Calculated properties

r2SCAN-D4//ωB97X-D3(BJ) run on pre-reaction complex for the gas-phase abstraction reaction AlH(CH3)2 + F → Al(CH3)2 + HF, in the doublet electronic state (remark: not checked against measurements) finished: ΔH_298 with respect to the isolated reactants = -369.8 kJ/mol
r2SCAN run on amorphous GaZnO_x (Ga/Zn = 1/1), O atom (bonded to 2 Ga; to 2 Ga and 1 Zn without the defect; 2.90 Å from the defect) at interstitial H (charge -1; as H on metal; nearest metals Zn at 1.7 Å, Zn at 1.7 Å, Zn at 3.2 Å, Ga at 3.3 Å and Ga at 3.3 Å) (remark: such values missed their lab check; a learned potential made the glass; usually not the lowest form at this charge) finished: ¹⁷O quadrupolar coupling constant C_Q = 4.41 MHz, η_Q = 0.82
HSE06 ΔSCF on r2SCAN+rVV10 geometries run on hydroxylated (0001) surface of α-Al2O3 with OH coverages of 5.1 nm⁻² (terminal) and 5.1 nm⁻² (bridging), C atom (in C9H24HfN3; bonded to 3 H and N; one of 3 alike) of the adsorbed product of the step O-H* + Hf(NEtMe)4 → O-Hf(NEtMe)3* + HNEtMe, adsorbed at an areal density of 0.73/nm² (remark: not checked against measurements; the product may have lower forms) finished: core-level C 1s binding-energy shift relative to C bonded to 3 H and N in gaseous Hf(NEtMe)4, a mean over 4 such atoms = -0.43 eV
RPBE on r2SCAN geometries run on iridium silicide (IrSi) (#62), Ta incorporated on the Ir sublattice (Ta_Ir) (remark: not checked against measurements) finished: heat of solution of tantalum (references: bulk Ta and bulk Ir) = 0.73 eV
harmonic transition-state theory on optB88-vdW//rev-vdW-DF2 run on reaction TaCl* → Ta* + Cl* on Si-terminated TaSi2(10-12) precovered with 15.7 Si per nm², in-plane cell area 1.53 nm² (remark: the same calculation in rev-vdW-DF2 missed its lab check on clean surfaces' barriers; the surface itself rearranges; the layer rearranges into a lower form than its reference; an adsorbed state may be short-lived; the layer has a lower arrangement that the search missed; the layer rearranges into a higher form than its reference, and a lower one may exist; the layer is metastable; only an estimate, as no saddle converged) finished: common logarithm of the rate constant of the back reaction in s⁻¹ per site, at 300 °C and unit coverages = 8.4
optB88-vdW//rev-vdW-DF2 run on the reaction CF3CO* → CCF3* + O* on Rh(100) (remark: the same calculation in rev-vdW-DF2 missed its lab check) finished: barrier height from the adsorbed reactant to the transition state = 1.01 eV
rev-vdW-DF2//r2SCAN+rVV10 run on bare monoclinic HfO2(-111), etch step *HfBr + HBr(g) → *HfBr-Br + H (on 1 O), where Br is shared with Hf (HBr splitting its H-Br bond; once the site has reacted with 1 HBr), 1.31 nm² cell (remark: not checked against measurements; the saddle may be that of another motion) finished: activation energy from an intermediate = 0.37 eV, transition-state energy vs. reactants at infinite separation = -0.33 eV
r2SCAN run on In-Ga-Zn oxide (amorphous, 2:1:3 metal atomic ratio), O atom (bonded to 1 In, 1 Ga and 2 Zn; 3.23 Å from the defect) at an O vacancy (charge 0; the missing O was bonded to 3 In and 1 Zn; nearest metals In at 1.9 Å, Zn at 2.3 Å, In at 2.4 Å, In at 2.5 Å and Zn at 2.8 Å) (remark: not checked against measurements; a learned potential made the glass; it may ionize in a larger cell; with the core hole its sign may differ) finished: initial-state O 1s core-level binding energy shift relative to the O average in the defect-free film = -0.15 eV, initial-state oxygen 1s core-electron binding energy minus that of the same atom without the defect = 0.11 eV
rev-vdW-DF2 run on Ti_4/GaN(10-10) (clean surface), lowest-energy isomer identified, without surface reaction (remark: the same calculation in r2SCAN+rVV10 missed its lab check; the intact adatom is only metastable; rests on an intact structure that is metastable against reacting with the surface; the flat form isn't level) finished: average adatom–adatom binding energy per atom of the cluster, isolated-adatom reference (positive = attractive) = 0.00 eV, energy cost of splitting off one atom as an isolated adatom = -0.19 eV
r2SCAN+rVV10 + spin-orbit coupling run on Sb substituting for Se in free-standing monolayer 1T-ZrSe2 (remark: such values missed their lab check) finished: ε(0/-1) − E_v = 0.34 eV, E_c − ε(0/-1) = 0.34 eV, vacuum-aligned ε(0/-1) = -5.49 eV
HSE06 run on zinc telluride (ZnTe) (#216), As incorporated on the Zn sublattice (As_Zn), charge state +1 (remark: from a small supercell, whose images affect the defect strongly) finished: direction-independent on-site spring constant k of arsenic = 6.8 eV/Å²
PBEsol on r2SCAN geometries run on additional ruthenium atom in the amorphous As2Se3 matrix, ground-state site in each structural model, averaged over models (remark: not checked against measurements; a learned potential made the glass; the guest binds to a flaw of the glass in some cells; this method may prefer other sites; charge or spin leaves the guest in some cells) finished: ε(0/-1) − E_v = 0.71 eV
HSE06 on r2SCAN geometries run on amorphous In-Ga oxide (In:Ga = 1:5), O atom (bonded to 1 In and 2 Ga; 3.06 Å from the defect) at an O vacancy holding two H (charge +2; as one H on metal and a hydroxyl; the missing O was bonded to 3 Ga; nearest metals Ga at 1.8 Å, Ga at 2.1 Å, Ga at 2.1 Å, Ga at 3.1 Å and Ga at 3.6 Å) (remark: such values missed their lab check; a learned potential made the glass) finished: ¹⁷O quadrupolar coupling constant C_Q = 5.64 MHz
r2SCAN run on the Ti vacancy on Si/Ti-terminated C54 TiSi2(100), ideal cut, with a the shortest axis and c the longest (remark: not checked against measurements; a lower path may exist; may depend on the cell's size; may not be converged with the cell's size; this ideal face wouldn't be stable in equilibrium) finished: Vineyard prefactor for hopping along [0-11] = 5.6 THz, unstable-mode frequency at the saddle point, [0-11] hop (magnitude) = 2.2 THz
r2SCAN molecular dynamics run on initially bare cubic TaN(100), then modified (N replaced by 3 Cl: 1.3 per nm²), recoil ejection of Cl from the surface, outward normal impulse on an outermost chlorine atom bound to 1 surface tantalum atom, recoil energy 4.697 eV, one trajectory in a 0.77 nm² simulation cell at 0 K (remark: the fragment may still share charge with the slab where its flight was stopped) finished: maximum restoring force F_max on Cl = 2.32 eV/Å, Cl rise at F_max = 0.60 Å, ejection angle from the surface normal as the Cl clears the surface = 3 degrees, in-plane kinetic energy of Cl on leaving the surface = 0.00 eV, substrate kinetic energy as the chlorine atom escapes from the surface = 0.14 eV, maximum atomic displacement in the slab as the Cl atom clears the surface = 0.10 Å
r2SCAN run on Be-substituted SiGe (F-43m, 1.56% Be occupancy on the Ge site, 3.7×10²⁰ cm⁻³), ordered alloy host at its undoped r2SCAN lattice constants, with a periodic neutral impurity array (remark: the same calculation in HSE06 missed its lab check) finished: rigid-band optical mass change on switching on spin-orbit coupling (undoped host at the same hole concentration) = 8 %